Task: estimate the BEEF-vdW result for the MoNb2HfC4 (010) surface [No. 12] (d_slab = 4.7 Å).
Answer: E_vac − EF 4.23 eV

Task: estimate the SevenNet-0 (machine-learned potential) result for InZn2Sb2 [No. 164].
Answer: lowest optical phonon frequency at Γ (imaginary shown as negative) 20.84 cm^-1

Q: What does r2SCAN give for a neutral V_{Y} center (next to 3 Ga and 5 Zn) in GaZn3Y4 [No. 166] (32 atoms per supercell)?
A: The average outward displacement of the defect's nearest neighbors is 0.030 Å and the greatest distance moved by any host atom is 0.198 Å.

Q: What does r2SCAN+D3(BJ) give for a Cl_{S} center (next to 2 Hf and 1 V) in VZrHf2S8 [No. 10] (1-in-16 replacement) (remark: doubtful)?
A: The spin polarization near the Fermi level is 90.16 % and the net spin magnetization integrated over the cell is 3 μB.

Q: What does TASK give for CrLiBr4 [No. 10] (remark: doubtful)?
A: The direction-averaged hole mass mh (harmonic mean) is 1.328 m_0.

Task: estimate the r2SCAN result for an O_{F} center (site 2 of 6) in Rh2BaF12 [No. 2] (1-in-24 replacement).
Answer: net spin magnetization integrated over the cell 9 μB and maximum atom-resolved spin moment 1.096 μB

Q: What does WC give for a neutral Si_{i} center in Ni5ZrSi [No. 123] (28 atoms per supercell)?
A: The electronic DOS in a window of about ±0.4 eV centered on the Fermi energy is 0.458 states/eV per atom.

Q: What does r2SCAN give for a F_{O} center (6-fold site) in antiferrodistortive TiSrO3 (4.17% F-doped) (remark: doubtful: the moment doesn't fit the electron count, so bands are partly filled on this k-mesh)?
A: The net spin magnetization integrated over the cell is 0.621 μB and the maximum atom-resolved spin moment is 0.107 μB.

Q: What does PBEsol give for a neutral Pd-on-Ni antisite in SrPdNiZn [R3m] (32-atom cell, from the pure elements)?
A: The E_form is -0.78 eV.

Task: estimate the GAM result for the Rh4RuHf5 (110) surface [No. 123] (d_slab = 9.3 Å).
Answer: calculated bandgap energy 0.00 eV

Q: What does PBEsol give for a (100) thin film of NbZr2 (thickness ≈ 8 Å, Ta substituted for the outermost Nb)?
A: The E_vac − EF is 3.41 eV.

Task: estimate the r2SCAN result for Y6AsS5 [No. 12].
Answer: bulk modulus B 95 GPa

Q: What does r2SCAN give for the RaPo (001) surface [No. 225] (d_slab = 14.6 Å)?
A: The IP is 4.31 eV.

Task: estimate the r2SCAN result for Hg substituting for Cd in MgCdSeTe [R3m] (1 in 16).
Answer: cell parameter a 4.430 Å, lattice parameter c 21.76 Å, doped-site bond distance d_avg, averaged over the 4 nearest neighbours 2.772 Å and atomic volume change ΔΩ/Ω0 0.041 %

Task: estimate the r2SCAN result for the Y3Ge2Si2 (001) surface [No. 12] (d_slab = 6.7 Å).
Answer: E_vac − EF 2.74 eV

Q: What does r2SCAN give for the In2Rh4LaCa (11-20) surface [No. 187] (d_slab = 4.5 Å)?
A: The E_vac − EF is 3.41 eV.